Compound	Symmetry	System	Functional	Remark	Result
H₂O(ad) → OH(ad) + H(ad) on Cp/Ru(101̄5) (Cp precoverage 1.8 × 10¹⁴ cm⁻²)	-	1.69 nm² surface supercell	r2SCAN+rVV10//rev-vdW-DF2	the same calculation in rev-vdW-DF2 missed its lab check on clean surfaces' barriers	activation energy from the adsorbed reactant 0.69 eV; reverse Ea relative to isolated adsorbed products 1.87 eV
hydroxylated α-Al2O3(1-102), with 4.1 terminal OH and 4.1 bridging OH per nm²	-	band of the rock of CH3 bonded to Si (mixed with the antisymmetric Si-C stretch of CH3 bonded to Si; the 2nd highest in wavenumber of 3 such; 2 modes per cell) at the reacting site after the step O-H* + SiMe3(NMe2) → O-SiMe3* + HNMe2, 1.2 nm² cell	r2SCAN+rVV10	the product may have lower forms	assigned motion's contribution to the vibrational band 57 %
CHOH/Mo(110) with 2.3 acac nm⁻² preadsorbed	-	1.75 nm² cell, acac: acetylacetonate	rev-vdW-DF2	this method missed its lab check on clean surfaces; the layer has a lower arrangement that the search missed	E_f [CH₄(g)/H₂O(g)/H₂(g) reference] 1.07 eV
aqueous reaction of HF with HfF₃-NH₂ (a model cluster for the oxidised surface of hafnium nitride) that breaks the Hf–N bond	-	3 additional explicit waters, etchant concentration 1 mol/L, via initial coordination of the entering group to the metal	ωB97M-V/SMD//B3LYP-D4	this method missed its lab check; the change with temperature is unreliable; the metal has fewer neighbors than in many solids, so may react far more easily than its film; the metal may hold too few waters; ωB97M-V's barriers on metals are below measured ones	Gibbs free energy barrier at 80 °C (largest rise from the reactants or any preceding minimum) 43.8 kJ/mol; log₁₀(k_TST/s⁻¹) per bond (80 °C, [etchant] = 1 M) 6.4
vitreous WO₃	-	reaction W-O + H2S → W-SH + H-O of one molecule with one W-O bond, at one 1.7 Å bond picked for a low transition state, with the attacked W bonded to 4 O, and the leaving O to 1 W	transition-state theory on r2SCAN+rVV10	not checked against measurements; a learned potential made the glass; other bonds change too; its cells are open ones, with large voids; includes the molecule's move from another atom, where it may react more easily; the attacked bond doesn't fully break; no tunnelling or back reaction	log10 of the attempt frequency in s⁻¹ at 25 °C, including the zero-point energy factor 13.9; log10 of the attempt frequency in s⁻¹ at 400 °C, including the zero-point energy factor 13.0; log10 of the attempt frequency in s⁻¹ at 900 °C, including the zero-point energy factor 12.8
Al(CH₃)₃ adsorbed on Rh(111) already carrying 11.9 Al adatoms per square nanometre	-	1.01 nm² surface supercell	rev-vdW-DF2	an adsorbed state may be short-lived; the search may have missed a lower arrangement of the layer	Bader net charge Q_ads -0.16 e; adsorption-induced work function change 0.18 eV; largest harmonic frequency of the adsorbed species 3002 cm^-1
monoclinic ZrO2	P21/c	vacancy on O's site, fourfold O site, charge +2, no free-carrier scattering, 1e20 defects/cm³	HSE06 (partly with r2SCAN force constants) + T-matrix and Boltzmann transport	the same calculation in r2SCAN missed its lab check on dopants that give free carriers; the defect's scattering is probably a little low; the host's anharmonic force constants fit less well than usual; a lower structure may have been missed; this charge state may not be the stable one	average inverse phonon lifetime due to defects at 1.5 THz 2.6 ns⁻¹; average inverse phonon lifetime due to defects at 2 THz 8.6 ns⁻¹; average inverse phonon lifetime due to defects at 3 THz 100 ns⁻¹
an extra N atom in amorphous TaC	-	in one cell, at the highest saddle of the easiest endless path, with nearby atoms C 1.35, Ta 2.01, Ta 2.06 Å away, without zero-point energy	r2SCAN meta-GGA	not checked against measurements; a cell of the glass isn't fully settled; the settled glass's own saddles weren't calculated, which makes the barrier unsure; an unconverged hop may be higher; for H in metallic glasses such barriers are mostly above the measured ones; a learned potential made the glass	activation energy Qp for permeation from gaseous N₂ on a per-atom basis 1.85 eV; diffusion activation energy 3.34 eV
zinc-blende InP	F4̄3m	O atom occupying a P lattice site adjacent to a S atom occupying a P lattice site, charge +1, spin 1/2, about Cs symmetry, nucleus: In with 1 O at 2.31 Å, 2 P at 2.58 Å and 1 S at 2.72 Å, with the most spin	r2SCAN on HSE06 geometries	this charge is never the stable one; the isotropic part lacks core polarization; in a test radical the isotropic part was over 25% off the all-electron value	¹¹⁵In isotropic hyperfine constant 2190 MHz; b(¹¹⁵In) (A∥ = a + 2b) 26.9 MHz
Ni(CH₂CHCH₂)₂ adsorbed on (110)-oriented NiAl with Al/Ni termination after predeposition of 22.4 Ni atoms/nm²	-	0.94 nm² surface supercell	RPBE//rev-vdW-DF2	the same calculation in rev-vdW-DF2 missed its lab check on clean surfaces; the surface itself rearranges; the layer rearranges into a higher form than its reference, and a lower one may exist; an adsorbed state may be short-lived; it binds differently on the clean surface	change in adsorption energy relative to the clean surface (positive = weaker binding) -2.74 eV
clean Cu₂O(111) slab	-	etch step COF2(g) → COF (on 1 Cu and 1 O) + F (on 2 Cu), with the surface's Cu-Cu formed, and Cu-Cu, Cu-Cu, Cu-O and Cu-O parted (COF2 breaking its C-F bond), surface unit cell of 1.24 nm²	r2SCAN+rVV10	the reference surface relaxed to a lower form; the saddle covers only a later part of the step; the surface is metastable, as it has a lower form	Bader atomic charge of the reacting copper atom in the transition-state structure 0.52 e; Bader atomic charge of the reacting oxygen atom in the transition-state structure -1.15 e; Bader atomic charge of the reacting carbon atom in the transition-state structure 2.33 e; Bader atomic charge of the reacting fluorine atom in the transition-state structure -0.64 e
the reaction RuH(PF3)2* → Ru(PF3)2* + H* on Al/Ru-terminated RuAl(110)	-	-	optB88-vdW//rev-vdW-DF2	the same calculation in rev-vdW-DF2 missed its lab check; the saddle has no imaginary mode on a rigid slab	activation energy from the adsorbed reactant 0.05 eV
Ti substituting for Ni at the (111) twin boundary in MnP-type NiSi	-	substituting on the most compressed Ni site, one solute atom per 1.14 nm²	r2SCAN meta-GGA	not checked against measurements	E_seg vs. substitutional solute in bulk NiSi (E_seg < 0: segregation favored) 0.30 eV
substrate-free Hf₀.₅Zr₀.₅O₂ film 6 cation layers thick, cut parallel to the (1̄11) plane of the monoclinic P21/c crystal	-	Hf and Zr planes in alternation, bare slab, 2 Sc substituted for Hf and 1 O vacancy per 44 Å² cell, dopants at mid-thickness	r2SCAN+rVV10	not checked against measurements	average bond-vector distortion on doping, cation layer 1 from the surface, two-face average 0.04 Å; average bond-vector distortion on doping, cation layer 2 from the surface, two-face average 0.06 Å; average bond-vector distortion on doping, cation layer 3 from the surface, two-face average 0.26 Å
Hf(NH₂)(HF)F₃ on the Hf/N-terminated (100) surface of HfN	-	-	rev-vdW-DF2	some starts fell apart, so it may be short-lived	Bader net charge Q_ads -0.65 e; work function shift on adsorption at 1 adsorbate per 1.03 nm² -0.07 eV; largest harmonic frequency of the adsorbed species 3428 cm^-1
diamond cubic Si	-	substitutional Te impurity adjacent to the O interstitial, μ_tot(q = +2) = 0 μB, μ_tot(q = +1) = 1 μB	DD-r2SCAN	from an extrapolated curve; such barriers missed their lab check, and real ones can be far lower	classical electron capture barrier at charge +2 from the configuration coordinate diagram 1.51 eV